Calculated properties

1. 3C-silicon carbide, interstitial aluminum (Al_i) diffusion, q=+3: RPA+ on HSE06's orbitals (remark: this method missed its lab check) barrier to long-range migration in 3D 3.08 eV
2. CaMoF6 in R-3, (0001) surface, ending in half a plane of Ca over 3 F: r²SCAN+U local magnetic moment of the topmost Mo atoms 0.99 μ_B